First-principles data

Q: What does HSE06 give for C₁₃H₁₄AgClN₂O₄S₂ (P-1)?
A: The calculated smallest direct band-gap energy Eg,dir is 3.64 eV and the calculated band gap with SOC is 3.59 eV.

Q: What does HSE06 give for SrLaCrO₄ (I4mm)?
A: The calculated smallest direct band-gap energy Eg,dir is 3.89 eV.

Task: estimate the r2SCAN result for PbAl2GeO6 (C2/c).
Answer: calculated smallest direct band-gap energy Eg,dir 4.34 eV and calculated band gap with SOC 3.86 eV

Task: estimate the HSE06 result for Rb₃Sc₃PaS₈ (R-3m).
Answer: calculated smallest direct band-gap energy Eg,dir 1.43 eV

Q: What does HSE06 give for RbScPuBr6 (P-31c)?
A: The calculated smallest direct band-gap energy Eg,dir is 0.84 eV.

Task: estimate the HSE06 result for Rb₂AuBr₅ (I4mm).
Answer: calculated smallest direct band-gap energy Eg,dir 1.52 eV, calculated band gap with SOC 1.45 eV and calculated spin-orbit-corrected direct band-gap energy 1.52 eV

Task: estimate the GW (G0W0@r2SCAN) result for ZnBeTe₂ (Pmn2₁).
Answer: calculated smallest direct band-gap energy Eg,dir 3.08 eV, quasi-particle pole strength at the valence band top 0.79, Z(CBM) 0.80, calculated band gap with SOC 2.72 eV and calculated spin-orbit-corrected direct band-gap energy 2.87 eV

Task: estimate the HSE06 result for Cs₂PCl₆ (Fm-3m).
Answer: calculated smallest direct band-gap energy Eg,dir 1.07 eV

Q: What does HSE06 give for Al₂Cr₄Se₉ (P-3c1)?
A: The calculated smallest direct band-gap energy Eg,dir is 1.26 eV.

Q: What does r2SCAN+rVV10 give for C12H8Br2N2O2 (P21/c)?
A: The calculated smallest direct band-gap energy Eg,dir is 2.16 eV.

Q: What does HSE06 give for NaSr₃RuO₆ (R-3c)?
A: The calculated smallest direct band-gap energy Eg,dir is 2.93 eV.

Q: What does HSE06 give for Ba₃Fe₂WO₉ (P-3m1)?
A: The calculated smallest direct band-gap energy Eg,dir is 3.79 eV and the calculated band gap with SOC is 3.65 eV.